DFT results

formula, case, method, remark, electron barrier change ΔΦn upon polarization switching (away from the electrode minus toward it) [eV]
(0001)-oriented wurtzite ZnO between short-circuited (110)-oriented CoAl electrodes, "8 cation planes thick, CsCl-type CoAl strained to fit the film, single domain", PBEsol on r²SCAN+rVV10 geometries, "the same calculation in r2SCAN+rVV10 missed its lab check; an interface reacted; carriers spilled into the film in r2SCAN+rVV10, so barriers and fields reflect a pinned band edge, not the interface; includes any change in the interface's bonding", -0.98
a shorted capacitor of polar (Pca21) Hf0.5Zr0.5O2 (001) between W(110) electrodes, "8 cation planes thick, ordered alloy, bcc W strained to fit the film, abrupt single-domain model, polarization counted from cubic fluorite, with Mo in place of all the outermost cations and 1 O added for each outermost cation at its top interface, at the top electrode", PBEsol with a finer k-mesh on r²SCAN+rVV10 geometries, the same calculation in r2SCAN+rVV10 missed its lab check; sensitive to spin; includes any change in the interface's bonding, 0.01